DFT results

Compound, Symmetry, System, Theory, Atomic volume [Å³ per atom]
V2Pt3, Immm, at 6 GPa, MEAM (force field), 14
Hf2SnSSe5, P3m1, -, PET-OMAD-S+D3(BJ) (machine-learned potential), 23
tetragonal CdHgZn₂S₄, I4̄2m, -, PET-MAD-S 1.6 (machine-learned potential), 22
cubic ZrRuCoIn, F4̄3m, -, r2SCAN-L, 16
monoclinic ScInGaAlAs₄, Pm, at 0.5 GPa, PET-OMAD-S (machine-learned potential), 25
Zr2BAs, Cmcm, -, DFT-HSE06, 17
trigonal In₅AlP₄Bi₂, P3m1, -, DFT-r2SCAN, 29
tetragonal Rh₈CuNi, P4/mmm, -, DFT-r2SCAN, 13